Calculated properties

GaAl2AsSb2 in I-4m2, (100) surface, 4.2 Å film by HSE06 → calculated bandgap energy 1.90 eV
trigonal SrOs$_{2}$O$_{6}$ in #162, (10-11) face, film thickness 3.4 Å by r²SCAN → calculated smallest direct gap 0.210 eV
In5Ga2As2Sb5 in Cm, Mg substituting for In (site 3 of 5), 1 in 15 by rev-vdW-DF2 (remark: doubtful: it includes the strain energy of another functional's geometry) → substitution energy -0.03 eV
rhombohedral Zr$_{2}$AlN in #166, (11-20) face, film thickness 6.4 Å by optPBE-vdW → vacuum work function 3.34 eV
triclinic MgGaAlSe$_{3}$Te in #1, neutral Ga on the Te site (Ga$_\text{Te}$), 35-atom supercell by MVS → total magnetization of the cell 0.995 Bohr magnetons, maximum local spin moment 0.211 Bohr magnetons
GaAl4B3N8 in Cm, neutral N interstitial, 48-atom cell by r²SCAN → calculated largest E$_{g}$ near the Fermi energy 3.081 eV, calculated electronic gap between occupied and empty levels 1.200 eV
hexagonal NiNbP$_{2}$ in #194 by PBEsol → electronic density of states near the Fermi level (within about 0.2 eV) 0.417 states/eV per atom, Hill-averaged shear modulus G$_{H}$ 114.8 GPa, E$_{VRH}$ 288.4 GPa, elastic stiffness c11 308.5 GPa, elastic stiffness c12 137.8 GPa, elastic stiffness c13 125.8 GPa
ZrTiSnS6 in R3 by LDA (remark: doubtful: the gap is so narrow that the bands may be crossed or inverted) → calculated smallest direct gap 0.588 eV
paramontroseite VO$_{2}$ by r²SCAN → formation enthalpy -2.57 eV/atom [observed: VO2 (P21/c): formation enthalpy = -716.1 kJ/mol, or -2.474 eV/atom (298 K)]
BaAu$_{3}$Ge, (100) film, roughly 12 angstroms thick, using the ordered phase's crystallographic axes by vdW-DF2 → electronic density of states near the Fermi level (within about 0.2 eV) 0.450 states/eV per atom
monoclinic MnZnF$_{4}$ in #14 by r²SCAN (remark: not the ground state) → maximum local spin moment 4.626 Bohr magnetons
ZrW4Mo5 in P4/mmm, (110) surface, 4.5 Å film by r²SCAN → electronic density of states near the Fermi level (within about 0.2 eV) 1.015 states/eV per atom
tetragonal TiHfCN in #99, substitutional P impurity at the C site (P$_\text{C}$) (site 1 of 3), 1 out of 12 by r2SCAN-L → electronic density of states near the Fermi level (within about 0.4 eV) 0.320 states/eV per atom
monoclinic CsSnFBr$_{2}$ in #11, (0 1 0) face, film thickness 8.7 Å by vdW-DF3-opt1 (remark: doubtful: the cells may differ in a second way, such as a distortion that only some of them made, so their differences needn't come from the stated change) → VBM depth below vacuum 5.81 eV
orthorhombic TiMo$_{3}$S$_{6}$Se$_{2}$ in #25, neutral S on the Se site (S$_\text{Se}$), 24-site supercell, all Δμ = 0 relative to the elemental phases by PET-OMAD-S (machine-learned potential) (remark: doubtful: it includes the strain energy of another functional's geometry) → formation energy E$_{f}$ -0.31 eV
cubic YB$_{6}$ in #221, substitutional Pd impurity at the Y site (Pd$_\text{Y}$), 1 out of 4 by r²SCAN (remark: doubtful) → electronic density of states near the Fermi level (within about 0.4 eV) 0.090 states/eV per atom